Formula	Symmetry	Case	experiment	Method	Remark	Result
Pd3Ni4	R-3m	spins alternating (11-20) planes	-	DFT (PBE)	-	ρ 10.13 g/cm^3; avg. NN distance r$_{NN}$ 2.529 angstrom
TiGeO$_{4}$	P2$_{1}$/c	-	-	DFT (PBE)	-	ρ 4.990 g/cm^3; avg. NN distance r$_{NN}$ 1.921 angstrom; a-axis lattice constant 5.440 angstrom; length of lattice vector b 4.548 angstrom; lattice parameter c 5.418 angstrom; angle between the a and c axes of the conventional cell 113.7 degrees
PtAl3	C2/m	-	-	DFT (PBEsol)	-	mean bond length between the Pt site and its 12 nearest neighbours 2.784 angstrom
tin tungsten oxide (SnWO$_{5}$)	Amm2	-	-	PET-OMat-S (machine-learned potential)	-	cell volume per atom 14.6 A^3/atom
rutile SnO$_{2}$	P4$_{2}$/mnm	-	formation enthalpy -580.7 kJ/mol (tetragonal, 298 K)	DFT (LDA)	-	E$_{form}$ -2.04 eV per atom
w-BN	-	uniaxial [1$\bar{1}$00] strain of -1.2%	-	DFT (PBEsol)	-	electron band mass 0.41 m0
HfZr$_{2}$SiO$_{8}$	Pmm2	-	-	AM05	-	hole effective mass (harmonic mean over directions) 1.461 m0
TiCo2Ta	P4/mmm	+3.6% shear strain between [001] and [110]	-	rSCAN	-	electronic density of states near the Fermi level (within about 0.4 eV) 0.652 states/eV per atom; largest atomic spin magnetic moment 1.364 μ_B
intermetallic PdNi$_{2}$Sn$_{2}$	Pmma	-	-	DFT (PBE)	-	E$_{form}$ -0.35 eV per atom
scandium sodium zirconium oxide (ScNaZr$_{2}$O$_{6}$)	I$\bar{4}$2m	-	-	SevenNet-l3i5 (machine-learned potential)	-	lowest zone-center optical phonon frequency (negative if imaginary) -225.0 cm⁻¹
CuBiOTe	P4/nmm	(001) in-plane biaxial strain of +1%	-	DFT (r2SCAN)	-	(001) out-of-plane strain -1.074 %
TiPBr	P$\bar{6}$m2	(0001) in-plane biaxial strain of -1.5%	-	PBE0	doubtful: the step to a band edge, which was taken from another method's bands, may not hold here	computed E$_{g}$ (direct) 1.637 eV
ordered Cd$_{0.5}$Zn$_{0.5}$Te	P3m1	under an applied pressure of 6 GPa	-	r²SCAN+SOC	-	cell volume per atom 28.6 A^3/atom
HfTi2SiO8	Pmmm	-	-	DFT (PBE)	-	electron band mass 0.88 m0
WMoS2Se2	P-6m2	-1.5% biaxial strain in the (0001) plane	-	PET-OMAD-S+D3(BJ) (machine-learned potential)	-	lowest zone-center optical phonon frequency (negative if imaginary) 36.91 cm⁻¹
hafnium zirconium titanium nitride (HfZrTi$_{2}$N$_{4}$)	Pmmm	(100) in-plane biaxial strain of -2.4%	-	SevenNet-l3i5 (machine-learned potential)	-	strain-induced change in total energy 19.97 meV atom⁻¹; mean in-plane stress σ$_{∥}$ (positive = tensile) -12.55 GPa
intermetallic Ca$_{5}$Fe$_{2}$Cd	I4/mcm	-	-	DFT (PBE)	-	E$_{form}$ 0.10 eV per atom
HfVS4	P-3m1	-	-	DFT (LDA)	-	magnetic moment per atom 0.16 Bohr magnetons per atom
AlInGa2O6	Cm	-	-	DFT (PBE)	-	electron band mass 0.24 m0
niobium vanadium oxide (NbVO$_{5}$)	Cm	under an applied pressure of 8 GPa	-	DFT (PBEsol)	-	hole effective mass (harmonic mean over directions) 1.893 m0
indium gallium aluminum oxide (In$_{2}$GaAlO$_{6}$)	P$\bar{6}$m2	-	-	DFT (PBEsol)	-	cell volume per atom 11.5 A^3/atom
TaW	P2/m	-0.5% uniaxial strain along [100]	-	EAM (force field)	-	cell volume per atom 16.8 A^3/atom
2H-Si$_{0.5}$Ge$_{0.5}$	-	uniaxial [1$\bar{1}$00] strain of +1%	-	PW91	-	cell volume per atom 22.2 A^3/atom
NbMoSe$_{3}$Te	P3m1	(0001) in-plane biaxial strain of +0.8%	-	PBE+D3(BJ)	-	cell volume per atom 21.8 A^3/atom
ordered Ga$_{0.5}$Al$_{0.5}$N	P4/mmm	[001] axis strained by -3%, remaining dimensions unchanged	-	DFT (PBE)	without LO-TO splitting	highest phonon wavenumber at q = 0 (without LO–TO splitting) 695 cm⁻¹
manganese zinc telluride (MnZnTe$_{2}$)	P$\bar{4}$m2	(001) in-plane biaxial strain of +0.75%	-	DFT (PBEsol)	-	magnetic moment per atom 0.00 Bohr magnetons per atom
ordered AlAs$_{0.25}$P$_{0.75}$	P$\bar{4}$3m	-	-	DFT (PBE)	-	a-axis lattice constant 5.561 angstrom; ρ 2.663 g/cm^3; avg. NN distance r$_{NN}$ 2.401 angstrom
sodium vanadium oxide (Na$_{5}$VO$_{4}$)	Pmmn	-	-	PBE+U	-	E$_{form}$ -1.81 eV per atom
copper fluoride (CuF)	Fm$\bar{3}$m	-	-	DFT (PBEsol)	-	computed electronic band gap 0.00 eV
CsAgH$_{4}$SO$_{5}$	Cm	-	-	PBE+D3(BJ)	-	computed electronic band gap 3.03 eV
copper silicide (Cu$_{2}$Si)	P6$_{3}$/mmc	under an applied pressure of 6 GPa	-	vdW-DF-cx	-	computed electronic band gap 0.00 eV
Si4Ge3C	P-43m	+3% biaxial strain in the (111) plane, other dimensions held	-	LDA+SOC	doubtful	electronic density of states near the Fermi level (within about 0.2 eV) 0.073 states/eV per atom